Simulation summary

r2SCAN predicts that monoclinic Li$_2$PbPuSe$_4$ (space group P2/m) has an average electron effective mass of 13.00 m₀. r2SCAN predicts that orthorhombic MgZn$_2$CrN$_4$ (space group Pmn2$_1$) has an average electron effective mass of 2.00 m₀. r²SCAN+rVV10 gives trigonal RbLiReBr$_6$ (space group P$\bar{3}$1c) an average electron effective mass of 8.70 m₀. r2SCAN gives Li2TaNbRu2Ge2 (space group P-4m2) an average electron effective mass of 0.39 m₀. r²SCAN+rVV10 predicts that tetragonal Sr$_5$Br$_8$Cl$_2$ (space group P4/n) has an average electron effective mass of 0.76 m₀. r²SCAN+rVV10 predicts that monoclinic K$_2$B$_2$Se$_7$ (space group C2/c) has an average electron effective mass of 0.71 m₀. r²SCAN+rVV10 gives monoclinic Zn(N$_3$)$_2$ (zinc diazide) (space group P2$_1$/c) an average electron effective mass of 5.50 m₀. r²SCAN+rVV10 predicts that orthorhombic NaTlBr$_4$ (space group Cmcm) has an average electron effective mass of 0.58 m₀. r²SCAN+rVV10 predicts that monoclinic Ba$_4$PdBi$_2$Sb$_2$ (space group C2/m) has an average electron effective mass of 0.79 m₀. r²SCAN+rVV10 predicts that orthorhombic LiBaLaS$_3$ (space group Pnma) has an average electron effective mass of 0.79 m₀. r2SCAN gives N₈Na₄PdU₃ (space group No. 12) an average electron effective mass of 5.50 m₀. r²SCAN+rVV10 gives monoclinic C$_{14}$H$_{15}$N$_3$OS (space group P2$_1$) an average electron effective mass of 3.60 m₀. r2SCAN predicts that rhombohedral TlPd$_2$S$_3$ (space group R$\bar{3}$m) has an average electron effective mass of 0.48 m₀. r²SCAN+rVV10 predicts that monoclinic RbPb$_2$BiCl$_8$ (space group P2/m) has an average electron effective mass of 0.67 m₀. r2SCAN gives Cs3BO3 (space group Pbam) an average electron effective mass of 0.49 m₀. r²SCAN+rVV10 predicts that monoclinic Ba$_3$CaP$_2$Br$_2$ (space group Cm) has an average electron effective mass of 0.49 m₀. r²SCAN+U+rVV10 predicts that monoclinic Ni(NH$_3$)$_2$C$_2$O$_4$ (space group C2/c) has an average electron effective mass of 4.50 m₀. r2SCAN gives orthorhombic Ra$_2$PdH$_6$ (space group Cmce) an average electron effective mass of 0.52 m₀. r2SCAN gives orthorhombic BaAg$_2$TiO$_4$ (space group I222) an average electron effective mass of 0.72 m₀. r²SCAN+rVV10 gives tetragonal CdMnIn$_4$Se$_8$ (space group P$\bar{4}$) an average electron effective mass of 0.18 m₀. r2SCAN predicts that NZP-type calcium zirconium phosphate has an average electron effective mass of 13.00 m₀. r2SCAN predicts that monoclinic Mg$_5$CdS$_6$ (space group C2/m) has an average electron effective mass of 0.38 m₀. r²SCAN+rVV10 predicts that tetragonal NdTeO$_3$Br (space group P4/nmm) has an average electron effective mass of 0.23 m₀. r²SCAN+rVV10 gives monoclinic Cs$_3$AsCl$_6$ (space group P2$_1$/c) an average electron effective mass of 1.80 m₀.